Calculated properties

bare (0001) face of ruthenium, reaction Ru(cymene)(chd) → Ru(cymene)* + chd* (Ru(cymene)(chd) = (1,3-cyclohexadiene)(p-cymene)ruthenium) at a full inhibitor layer of (dimethylamino)trimethylsilane (bound by SiMe3(NMe2) → SiC5H14N* + ½ H2; 1.9 per nm²), less one molecule per cell,, 1.57 nm² surface unit cell / r2SCAN+rVV10 (remark: not checked against measurements) / reaction energy (from the separated reactants to the adsorbed products): -1.83 eV